{"compound": "Hf3NbMo2N6", "space_group": "R3, #146", "method": "AM05", "density of states within about 0.4 eV of the Fermi level [states/eV per atom]": 0.284}
{"compound": "CaPtN", "space_group": "P4_2/mmc, #131", "system": "V_Ca (q = 0), vs. pure elements, 24 atoms/cell", "method": "r2SCAN", "formation energy [eV]": 3.87}
{"compound": "In5Ga3TeSe7", "space_group": "P3m1", "method": "HISS", "computed widest gap near the Fermi level [eV]": 0.992, "computed gap between filled and empty levels [eV]": 0.992}
{"compound": "ZrTiSnS6", "space_group": "R3", "system": "sheet, 1 layer", "method": "HSE06+D3(BJ)", "computed band gap [eV]": 1.35}
{"compound": "Mg2Co2Ge", "space_group": "P4/mbm, #127", "system": "In_Ge, doped with 25% indium", "method": "r2SCAN+rVV10", "remark": "doubtful: the run may have ended in a false, metastable or unconverged electronic or spin state", "density of states within about 0.4 eV of the Fermi level [states/eV per atom]": 0.607, "spin polarisation near the Fermi level [%]": -23.78, "net spin moment of the cell [μB]": 6.971, "largest spin moment on one atom [μB]": 1.098}
{"compound": "delta-Pd2Al3", "system": "Ge_Al (11-fold site), 1-in-27 replacement", "method": "HSE06", "substitution energy [eV]": 0.85}
{"compound": "SrCaO2", "space_group": "P4/mmm, #123", "system": "Ca_i (q = 0), 32 atoms/cell", "method": "PBEsol", "remark": "doubtful", "net spin moment of the cell [μB]": 0.266, "largest spin moment on one atom [μB]": 0.046}
{"compound": "Al2GeS(110) slab", "space_group": "I-42d, #122", "system": "thickness t = 7.9 Å", "method": "PBEsol", "surface energy [J/m2]": 0.70}